Relaxed structures from a DFT study of K on Al's site in Ga3AlP4 (P-43m)

They can include metastable forms and reference structures, such as a clean host or a free molecule. Learned potentials proposed many of the starting structures, and made any amorphous part.

A periodic cell (Al5Ga18KP24, charge +1, net moment 3 μB), relaxed in HSE06 with forces of up to 0.11 eV/Å left:
48
Lattice="-5.4595 -5.4595 5.4595 -5.4595 5.4595 5.4595 -5.4595 0 -10.9189" pbc="T T T"
P -6.811 1.337 -6.862
P -9.601 -1.398 -6.775
Ga -8.064 -2.679 -5.521
Al -5.426 0.011 -5.518
Ga -8.218 2.748 -5.546
Al -10.939 -0.001 -5.437
P -6.745 -1.327 -4.118
P -9.507 1.336 -4.138
P -9.157 -3.774 -3.771
P -12.61 3.667 -3.764
Ga -2.775 -0.081 -2.852
Ga -8.155 -0.007 -2.763
Ga -10.919 -2.65 -2.659
Ga -13.684 -0.097 -2.674
Ga -10.825 2.603 -2.683
P -4.074 -1.376 -1.381
P -12.265 1.284 -1.354
P -6.803 1.366 -1.411
P -9.527 4.067 -1.378
P -9.522 -1.309 -1.337
Al -5.444 0.018 -0.062
Ga -8.162 -2.718 -0.027
Ga -8.159 2.699 -0.018
Al -10.9 -0.005 0.05
K -0.434 0.408 0.416
P -9.553 -4.085 1.294
P -12.27 -1.414 1.325
P -6.803 -1.32 1.299
P -4.085 1.334 1.33
P -6.789 4.042 1.346
P -9.528 1.368 1.361
Ga -5.392 -2.678 2.611
Ga -10.903 -2.744 2.691
Ga -8.163 0 2.706
Ga -10.892 2.723 2.71
Ga -13.539 -0.084 2.772
Ga -2.816 -0.015 2.793
Ga -5.378 2.749 2.754
P -7.156 -3.764 3.685
P -9.593 -1.319 4.051
P -6.781 1.34 4.055
P -12.242 1.375 4.105
P -4.164 4.135 4.162
Ga -8.235 2.605 5.376
Ga -8.273 -2.649 5.454
Al -10.939 -0.011 5.465
P -6.822 -1.38 6.815
P -9.548 1.282 6.829

A periodic cell (Al5Ga18KP24, charge +2, net moment 4 μB), relaxed in DD-RSH-CAM:
48
Lattice="-5.4595 -5.4595 5.4595 -5.4595 5.4595 5.4595 -5.4595 0 -10.9189" pbc="T T T"
P -6.779 1.323 -6.842
Ga -8.108 -2.644 -5.489
Al -5.429 -0.005 -5.47
Ga -8.11 2.652 -5.411
P -6.779 -1.315 -4.081
P -9.555 1.353 -4.098
P -9.249 -3.79 -3.788
Ga -13.578 0.04 -2.786
Ga -2.812 -0.042 -2.81
Ga -10.948 -2.642 -2.653
Ga -8.18 0.011 -2.725
Ga -10.863 2.656 -2.654
Ga -5.465 2.731 -2.728
P -4.107 -1.364 -1.367
P -6.823 1.377 -1.375
P -9.545 4.089 -1.351
P -6.8 -4.063 -1.323
P -9.545 -1.305 -1.324
P -12.282 1.325 -1.311
Al -5.478 0.003 -0.055
Ga -8.193 -2.708 0
Ga -8.189 2.708 0
Al -10.904 0.006 0.054
P -9.585 -4.065 1.325
P -6.839 -1.307 1.324
P -4.099 1.322 1.308
P -12.276 -1.361 1.365
P -9.558 1.379 1.375
P -6.834 4.091 1.353
Ga -5.517 2.652 2.65
Ga -5.435 -2.642 2.653
Ga -8.203 0.011 2.725
Ga -10.919 2.729 2.727
Ga -13.571 -0.042 2.81
Ga -2.798 0.039 2.78
P -7.135 -3.789 3.788
P -3.784 3.763 3.78
P -4.128 -1.364 4.128
P -9.606 -1.313 4.082
P -6.828 1.353 4.097
Ga -8.269 2.656 5.411
Ga -8.276 -2.644 5.487
Al -10.953 -0.001 5.471
Al -5.459 0.024 5.457
P -6.79 -1.364 6.786
P -9.6 1.326 6.843
P -7.123 3.776 7.125
K -10.906 -0.01 10.901

A periodic cell (Al5Ga18KP24, charge +1, net moment 1 μB), relaxed in DD-RSH-CAM:
48
Lattice="-5.4595 -5.4595 5.4595 -5.4595 5.4595 5.4595 -5.4595 0 -10.9189" pbc="T T T"
P -6.807 1.341 -6.858
P -9.607 -1.394 -6.764
P -9.614 4.14 -6.747
Ga -8.067 -2.685 -5.522
Al -5.432 0.007 -5.516
Ga -8.208 2.749 -5.537
Al -10.946 -0.003 -5.429
P -6.744 -1.334 -4.116
P -9.508 1.331 -4.143
P -9.199 -3.818 -3.815
P -12.622 3.656 -3.723
Ga -2.771 -0.079 -2.852
Ga -8.152 -0.007 -2.765
Ga -10.92 -2.661 -2.671
Ga -13.68 -0.09 -2.671
Ga -10.809 2.601 -2.672
P -4.068 -1.37 -1.369
P -6.795 1.361 -1.405
P -9.525 4.075 -1.367
P -9.526 -1.31 -1.346
P -12.256 1.282 -1.348
Al -5.433 0.027 -0.056
Ga -8.168 -2.717 -0.029
Al -10.894 -0.008 0.05
Ga -8.154 2.699 -0.016
K -0.509 0.355 0.368
P -9.555 -4.093 1.291
P -12.257 -1.411 1.327
P -6.796 -1.316 1.288
P -4.072 1.343 1.332
P -6.782 4.047 1.342
P -9.524 1.363 1.36
Ga -5.38 -2.668 2.603
Ga -10.897 -2.746 2.694
Ga -8.153 0.001 2.706
Ga -10.882 2.724 2.712
Ga -13.54 -0.084 2.768
Ga -2.82 -0.007 2.81
Ga -5.369 2.757 2.757
P -7.169 -3.73 3.665
P -9.599 -1.303 4.051
P -6.769 1.34 4.06
P -12.246 1.381 4.101
Ga -8.225 2.605 5.384
Ga -8.277 -2.631 5.452
Al -10.949 -0.003 5.459
P -6.827 -1.378 6.822
P -9.55 1.278 6.821

A periodic cell (Al5Ga18KP24, net moment 2 μB), relaxed in DD-RSH-CAM:
48
Lattice="-5.4595 -5.4595 5.4595 -5.4595 5.4595 5.4595 -5.4595 0 -10.9189" pbc="T T T"
P -6.818 1.272 -6.851
Ga -8.136 -2.593 -5.488
Al -5.416 0.021 -5.463
Ga -8.159 2.597 -5.442
P -6.786 -1.282 -4.076
P -9.625 1.363 -4.08
P -9.17 -3.616 -3.619
Ga -5.478 -2.711 -2.707
Ga -8.235 0.024 -2.723
Ga -2.753 0.052 -2.706
Ga -11.054 2.735 -2.743
Ga -5.506 2.734 -2.733
Ga -11.037 -2.621 -2.633
P -4.11 -1.365 -1.369
P -6.858 1.371 -1.368
P -9.612 4.062 -1.37
P -6.802 -4.071 -1.285
P -9.601 -1.292 -1.299
P -12.343 1.327 -1.32
Al -5.487 -0.016 -0.052
Ga -8.215 -2.691 0.024
K -15.626 0.032 -0.008
Ga -8.235 2.72 -0.003
Al -10.963 0.034 0.061
P -6.847 -1.311 1.346
P -4.121 1.314 1.297
P -9.582 -4.063 1.356
P -12.348 -1.357 1.354
P -9.598 1.379 1.388
P -6.894 4.106 1.353
Ga -5.601 2.608 2.613
Ga -5.575 -2.732 2.739
Ga -2.754 -0.077 2.658
Ga -8.236 -0.007 2.739
Ga -13.606 -0.027 2.859
P -3.752 3.622 3.629
P -6.865 -4.092 4.088
P -4.14 -1.363 4.071
P -9.625 -1.347 4.094
P -6.887 1.349 4.118
Ga -8.228 -2.757 5.382
Al -5.456 0.008 5.418
Al -10.936 -0.015 5.504
Ga -8.231 2.74 5.508
P -6.818 -1.369 6.732
P -9.623 1.365 6.845
P -6.852 4.076 6.79
Ga -8.151 0.021 8.074

A periodic cell (Al5Ga18KP24, charge -1, net moment 1 μB), relaxed in DD-RSH-CAM:
48
Lattice="-5.4595 -5.4595 5.4595 -5.4595 5.4595 5.4595 -5.4595 0 -10.9189" pbc="T T T"
P -6.819 1.275 -6.843
Ga -8.149 -2.604 -5.464
Al -5.408 0.021 -5.474
Ga -8.181 2.623 -5.478
P -6.779 -1.273 -4.092
P -9.62 1.368 -4.087
P -9.164 -3.598 -3.6
Ga -5.49 -2.713 -2.716
Ga -8.243 0.012 -2.731
Ga -2.743 0.049 -2.711
Ga -11.058 2.728 -2.744
Ga -5.508 2.736 -2.741
Ga -11.035 -2.635 -2.646
P -4.104 -1.379 -1.383
P -6.857 1.36 -1.376
P -9.603 4.057 -1.376
P -6.797 -4.081 -1.281
P -9.618 -1.283 -1.293
P -12.351 1.332 -1.319
Al -5.48 -0.03 -0.066
Ga -8.22 -2.69 0.008
K -15.622 0.068 0.048
Ga -8.226 2.719 -0.007
Al -10.972 0.042 0.063
P -6.846 -1.317 1.337
P -4.127 1.296 1.276
P -9.574 -4.066 1.353
P -12.354 -1.359 1.354
P -9.595 1.379 1.389
P -6.882 4.096 1.353
Ga -5.554 2.617 2.621
Ga -5.573 -2.74 2.738
Ga -2.753 -0.07 2.659
Ga -8.23 -0.007 2.739
Ga -13.617 -0.003 2.844
P -3.811 3.677 3.686
P -6.865 -4.096 4.09
P -9.622 -1.35 4.094
P -4.138 -1.365 4.07
P -6.874 1.35 4.106
Ga -8.222 -2.757 5.391
Al -5.456 0.005 5.416
Al -10.929 -0.014 5.51
Ga -8.224 2.729 5.505
P -6.815 -1.359 6.733
P -9.612 1.356 6.849
P -6.858 4.073 6.791
Ga -8.172 -0.02 8.106

A periodic cell (Al5Ga18KP24, charge -2), relaxed in DD-RSH-CAM:
48
Lattice="-5.4595 -5.4595 5.4595 -5.4595 5.4595 5.4595 -5.4595 0 -10.9189" pbc="T T T"
P -6.83 1.294 -6.907
Ga -8.22 2.664 -5.564
Ga -8.136 -2.65 -5.481
Al -5.411 0.049 -5.538
K -10.556 -5.028 -5.068
P -6.736 -1.263 -4.15
P -9.583 1.342 -4.119
P -8.902 -3.446 -3.442
Ga -8.215 -0.023 -2.764
Ga -2.765 -0.002 -2.783
Ga -5.487 2.723 -2.774
Ga -10.942 -2.654 -2.677
Ga -5.508 -2.717 -2.723
Ga -11.025 2.658 -2.747
P -4.109 -1.384 -1.386
P -6.842 1.351 -1.406
P -9.595 4.047 -1.41
P -9.61 -1.259 -1.287
P -12.335 1.292 -1.33
Al -5.461 0 -0.064
Ga -8.193 -2.7 -0.043
Ga -8.22 2.705 -0.033
Al -10.963 0.043 0.08
P -9.562 -4.071 1.299
P -12.334 -1.403 1.322
P -6.829 -1.318 1.298
P -4.1 1.312 1.297
P -6.857 4.041 1.347
P -9.58 1.386 1.394
Ga -5.539 -2.746 2.679
Ga -2.768 -0.117 2.667
Ga -8.21 -0.019 2.719
Ga -5.448 2.664 2.686
Ga -13.594 -0.031 2.791
P -6.937 -4.059 3.953
P -4.104 3.973 4.017
P -9.618 -1.352 4.077
P -4.161 -1.392 4.087
P -6.844 1.33 4.079
P -12.224 1.328 4.18
Ga -8.22 -2.76 5.362
Al -5.481 -0.022 5.444
Al -10.917 -0.037 5.523
Ga -8.236 2.666 5.468
P -6.833 -1.397 6.76
P -6.915 3.956 6.83
P -9.576 1.302 6.852
Ga -8.219 -0.118 8.189

A periodic cell (Al5Ga18KP24, charge -1, net moment 1 μB), relaxed in DD-RSH-CAM:
48
Lattice="-5.4595 -5.4595 5.4595 -5.4595 5.4595 5.4595 -5.4595 0 -10.9189" pbc="T T T"
P -6.822 1.285 -6.886
Ga -8.221 2.671 -5.564
Ga -8.092 -2.615 -5.52
Al -5.416 0.029 -5.518
K -10.541 -5.14 -5.083
P -6.749 -1.283 -4.107
P -9.585 1.358 -4.12
P -9.009 -3.534 -3.544
Ga -8.21 0.022 -2.759
Ga -2.745 0.014 -2.76
Ga -5.478 2.728 -2.76
Ga -5.452 -2.717 -2.728
Ga -11.024 2.667 -2.748
Ga -10.987 -2.617 -2.636
P -4.087 -1.38 -1.384
P -6.832 1.361 -1.396
P -9.595 4.051 -1.403
P -6.776 -4.078 -1.297
P -9.566 -1.278 -1.3
P -12.323 1.282 -1.331
Al -5.456 -0.01 -0.067
Ga -8.191 -2.699 0.012
Ga -8.21 2.712 -0.027
Al -10.952 0.019 0.068
P -9.573 -4.085 1.317
P -12.331 -1.4 1.326
P -6.817 -1.312 1.317
P -4.102 1.307 1.289
P -9.569 1.369 1.373
P -6.862 4.056 1.35
Ga -5.534 -2.748 2.694
Ga -2.776 -0.099 2.672
Ga -8.201 -0.015 2.728
Ga -5.457 2.656 2.666
Ga -13.556 -0.052 2.832
P -6.916 -4.052 3.986
P -4.076 3.948 3.968
P -4.159 -1.382 4.098
P -9.617 -1.341 4.08
P -6.842 1.343 4.079
Ga -8.223 -2.755 5.369
Al -5.481 -0.007 5.444
Al -10.94 -0.035 5.505
Ga -8.243 2.658 5.471
P -6.829 -1.386 6.758
P -9.602 1.301 6.841
P -6.947 3.943 6.856
Ga -8.224 -0.099 8.17

A periodic cell (Al5Ga18KP24, charge +4), relaxed in DD-RSH-CAM with forces of up to 0.18 eV/Å left:
48
Lattice="-5.4595 -5.4595 5.4595 -5.4595 5.4595 5.4595 -5.4595 0 -10.9189" pbc="T T T"
Ga -8.301 -0.107 -7.861
P -6.786 1.372 -6.861
P -9.733 -1.412 -6.614
Ga -8.161 -2.745 -5.463
Al -5.438 -0.029 -5.525
Ga -8.072 2.877 -5.493
Al -10.996 0.038 -5.319
P -9.383 -4.518 -4.507
P -9.35 1.327 -4.22
P -6.734 -1.411 -4.144
P -12.356 -1.345 -3.991
P -12.57 3.332 -3.294
Ga -10.918 -2.909 -2.943
Ga -10.356 2.852 -2.86
Ga -2.808 -0.06 -2.803
Ga -8.05 -0.028 -2.798
Ga -13.75 0.013 -2.582
P -12.359 1.713 -1.727
P -9.52 -1.449 -1.609
P -6.784 -4.039 -1.421
P -6.739 1.359 -1.392
P -4.008 -1.384 -1.252
P -9.334 4.207 -1.341
P -15 -0.807 -0.752
Al -10.732 -0.016 -0.17
Ga -8.198 -2.706 -0.089
Al -5.411 0.034 0.008
Ga -8.094 2.704 -0.022
K -1.286 -0.093 0.262
P -9.548 -4.086 1.272
P -12.079 -1.309 1.272
P -6.864 -1.317 1.303
P -9.52 1.381 1.281
P -6.789 4.099 1.385
P -4.024 1.312 1.477
Ga -13.46 0.002 2.626
Ga -10.854 -2.735 2.668
Ga -5.415 -2.649 2.673
Ga -8.188 0.032 2.7
Ga -5.582 2.624 2.707
Ga -10.826 2.739 2.718
P -7.267 -3.625 3.676
P -9.595 -1.301 4.049
P -6.841 1.354 4.18
Al -11.012 -0.004 5.411
Ga -8.315 -2.58 5.549
Ga -8.287 2.514 5.607
P -9.704 1.212 6.883

A periodic cell (Al5Ga18KP24, charge +3, net moment 1 μB), relaxed in DD-RSH-CAM with forces of up to 0.10 eV/Å left:
48
Lattice="-5.4595 -5.4595 5.4595 -5.4595 5.4595 5.4595 -5.4595 0 -10.9189" pbc="T T T"
Ga -8.322 -0.103 -7.859
P -6.808 1.378 -6.866
P -9.746 -1.42 -6.626
Ga -8.173 -2.735 -5.459
Al -5.441 0.003 -5.528
Ga -8.073 2.893 -5.478
Al -10.998 0.031 -5.32
P -9.381 -4.51 -4.486
P -6.726 -1.408 -4.155
P -9.356 1.324 -4.217
P -12.369 -1.34 -3.988
P -12.588 3.307 -3.27
Ga -10.927 -2.888 -2.931
Ga -10.366 2.851 -2.858
Ga -8.048 -0.033 -2.801
Ga -2.781 -0.035 -2.785
Ga -13.771 0.013 -2.584
P -12.373 1.702 -1.712
P -9.513 -1.448 -1.592
P -6.791 -4.027 -1.424
P -6.746 1.386 -1.432
P -4.004 -1.384 -1.267
P -9.347 4.21 -1.342
P -14.995 -0.786 -0.722
Al -10.732 -0.011 -0.163
Ga -8.184 -2.706 -0.065
Al -5.427 0.05 -0.037
Ga -8.094 2.708 -0.029
K -1.283 -0.119 0.32
P -9.534 -4.117 1.275
P -12.064 -1.314 1.279
P -6.829 -1.286 1.267
P -9.508 1.375 1.281
P -4.029 1.307 1.448
P -6.792 4.102 1.376
Ga -5.455 -2.619 2.635
Ga -13.45 -0.003 2.632
Ga -10.813 -2.734 2.669
Ga -8.186 -0.001 2.695
Ga -5.613 2.577 2.651
Ga -10.819 2.739 2.714
P -7.173 -3.691 3.755
P -9.599 -1.298 4.077
P -6.847 1.343 4.174
Al -11.01 0.004 5.397
Ga -8.298 -2.588 5.521
Ga -8.296 2.509 5.601
P -9.719 1.224 6.884

A periodic cell (Al5Ga18KP24), relaxed in DD-RSH-CAM:
48
Lattice="-5.4595 -5.4595 5.4595 -5.4595 5.4595 5.4595 -5.4595 0 -10.9189" pbc="T T T"
P -6.833 1.278 -6.845
Ga -8.15 -2.593 -5.473
Al -5.416 0.025 -5.458
Ga -8.182 2.611 -5.457
P -6.794 -1.278 -4.08
P -9.633 1.368 -4.078
P -9.193 -3.614 -3.609
Ga -5.48 -2.706 -2.715
Ga -8.237 0.028 -2.725
Ga -2.735 0.056 -2.693
Ga -11.068 2.744 -2.748
Ga -5.508 2.736 -2.739
Ga -11.051 -2.631 -2.638
P -4.106 -1.365 -1.374
P -6.857 1.372 -1.368
P -9.621 4.063 -1.369
P -6.805 -4.068 -1.292
P -9.597 -1.293 -1.301
P -12.359 1.332 -1.324
Al -5.489 -0.022 -0.05
Ga -8.217 -2.694 0.026
K -15.49 0.021 0.034
Ga -8.237 2.721 -0.006
Al -10.976 0.036 0.051
P -4.107 1.309 1.286
P -6.894 4.107 1.346
P -9.573 -4.068 1.366
P -12.361 -1.354 1.351
P -6.847 -1.32 1.351
P -9.601 1.375 1.381
Ga -5.6 2.612 2.607
Ga -5.58 -2.748 2.748
Ga -2.749 -0.08 2.656
Ga -8.237 -0.006 2.735
Ga -13.62 -0.017 2.859
P -3.801 3.65 3.647
P -6.818 -4.135 4.123
P -9.615 -1.356 4.09
P -4.147 -1.364 4.073
P -6.885 1.35 4.112
Ga -8.209 -2.772 5.368
Al -5.461 0.015 5.418
Al -10.933 -0.024 5.495
Ga -8.22 2.749 5.507
P -6.825 -1.371 6.732
P -9.626 1.367 6.83
P -6.834 4.103 6.772
Ga -8.176 0.008 8.08

A periodic cell (Al5Ga18KP24, charge +1, net moment 3 μB), relaxed in DD-RSH-CAM:
48
Lattice="-5.4595 -5.4595 5.4595 -5.4595 5.4595 5.4595 -5.4595 0 -10.9189" pbc="T T T"
P -6.81 1.335 -6.865
P -9.607 -1.399 -6.768
Ga -8.22 2.75 -5.552
Ga -8.061 -2.679 -5.524
Al -5.426 0.012 -5.522
Al -10.941 -0.002 -5.435
P -6.74 -1.323 -4.122
P -9.507 1.334 -4.145
P -9.157 -3.775 -3.773
P -12.61 3.666 -3.763
Ga -2.775 -0.083 -2.854
Ga -8.155 -0.008 -2.765
Ga -10.917 -2.648 -2.657
Ga -13.686 -0.101 -2.671
Ga -10.822 2.601 -2.684
P -4.075 -1.373 -1.377
P -12.263 1.278 -1.353
P -6.801 1.363 -1.408
P -9.53 4.07 -1.377
P -9.523 -1.303 -1.333
Al -5.441 0.02 -0.062
Ga -8.162 -2.718 -0.026
Ga -8.159 2.699 -0.019
Al -10.9 -0.004 0.052
K -0.441 0.415 0.423
P -9.555 -4.089 1.29
P -12.268 -1.415 1.319
P -6.798 -1.316 1.295
P -4.084 1.333 1.328
P -6.784 4.042 1.344
P -9.53 1.367 1.36
Ga -5.389 -2.678 2.609
Ga -10.903 -2.745 2.69
Ga -8.161 0 2.706
Ga -10.892 2.725 2.711
Ga -13.536 -0.087 2.771
Ga -2.821 -0.018 2.796
Ga -5.373 2.752 2.757
P -7.155 -3.764 3.684
P -9.598 -1.314 4.051
P -6.774 1.338 4.056
P -12.239 1.373 4.108
P -4.178 4.148 4.177
Ga -8.234 2.602 5.374
Ga -8.275 -2.647 5.452
Al -10.94 -0.012 5.466
P -6.822 -1.379 6.815
P -9.548 1.276 6.827
